Q: What does r2SCAN+rVV10 give for Au2Sn3 [Pnma]?
A: The net moment is 0.00 μB/atom.